{"formula": "BaAg2Ge2 (barium silver germanide)", "sg": "I4/mmm, no. 139", "case": "(100) surface plane, 4.6 Å film", "xc": "HSE06", "computed bandgap energy [eV]": 0.00}
{"formula": "Ta2Ga2O2BrCl7", "sg": "P1, no. 1", "xc": "LDA", "remark": "doubtful: it includes the strain energy of another functional's geometry", "E_mix (ref. TaGaOCl4 and TaGaOBr4, both C2) [meV/atom]": 1.574}
{"formula": "YHfPt4Ga2 intermetallic", "sg": "P-6m2, no. 187", "xc": "r2SCAN", "formation enthalpy [eV per atom]": -1.10}
{"formula": "In2Se", "sg": "P-3m1", "case": "(11-20) surface, 8.1 Å film", "xc": "HSE06", "remark": "doubtful", "computed minimum vertical band gap [eV]": 0.414}
{"formula": "Ni3Ge4", "sg": "C2/m", "xc": "LDA", "remark": "doubtful: it includes the strain energy of another functional's geometry", "formation enthalpy [eV per atom]": -0.23}
{"formula": "Cu2ZnAsS4", "sg": "I-42m, no. 121", "xc": "r2SCAN", "density of states N(E) averaged over approximately E_F ± 0.4 eV [states/eV per atom]": 0.309}
{"formula": "Ti4RhCo intermetallic", "sg": "P4/mmm, no. 123", "case": "neutral antisite rhodium on the cobalt sublattice, 24-atom cell", "xc": "HSE06", "remark": "doubtful", "total spin magnetic moment of the cell [μ_B]": 1.783, "maximum local spin moment [μ_B]": 1.583}
{"formula": "AgZnCdGaTe4", "sg": "Pm, no. 6", "xc": "PET-MAD-S 1.6 (machine-learned potential)", "bulk modulus B [GPa]": 42}
{"formula": "Cs2CuAuBr6 (cesium copper gold bromide)", "sg": "I4/mmm, no. 139", "case": "(100) surface plane, 3.8 Å film", "xc": "PET-OMAD-S+D3(BJ) (machine-learned potential)", "surface energy per unit area [J/m^2]": 0.31}
{"formula": "NbAu2 intermetallic", "sg": "P6/mmm, no. 191", "case": "niobium-site antimony, 11.1% Sb", "xc": "r2SCAN", "density of states N(E) averaged over approximately E_F ± 0.4 eV [states/eV per atom]": 0.461}
{"formula": "Fe4Co5Al3 intermetallic", "sg": "Imm2, no. 44", "xc": "PBEsol", "net magnetization [Bohr magnetons per atom]": 1.17}
{"formula": "Cs2NaCrF6 (cesium sodium chromium fluoride)", "sg": "Fm-3m, no. 225", "case": "(110) surface plane, 12.2 Å film", "xc": "HSE06", "net magnetization [Bohr magnetons per atom]": 0.30}
{"formula": "Mn2TiS4 (manganese titanium sulfide)", "sg": "Cm, no. 8", "xc": "PET-OMat-S (machine-learned potential)", "frequency of the lowest Γ-point optical mode (negative values denote imaginary frequencies) [1/cm]": 135.1}
{"formula": "LiLa2TaO6 (lithium lanthanum tantalum oxide)", "sg": "R-3, no. 148", "case": "(11-20) surface plane, 5.7 Å film", "xc": "HISS+SOC", "computed minimum vertical band gap [eV]": 5.800}
{"formula": "HfZrAsP", "sg": "P6_3mc, no. 186", "case": "zirconium-site sodium, 1 in 8", "xc": "PBEsol", "density of states N(E) averaged over approximately E_F ± 0.4 eV [states/eV per atom]": 0.332}
{"formula": "Au2Cu", "sg": "I4/mmm", "case": "(001) surface, 21.9 Å film", "xc": "r2SCAN", "computed bandgap energy [eV]": 0.00}